Crystal	Space group	Case	Method	Mean distance to the nearest neighbour [Å]	Distance between the film's outermost nuclei [Å]	Shortest distance between two atoms [Å]
Ti2NiAu	P4mm	(110) surface, 8.9 Å film	r2SCAN	2.514	6.875	2.320
(11-20)-oriented C1 Ge3 Si2 surface	P3m1	t$_{film}$ = 5.6 Å	PBEsol	2.150	4.697	1.519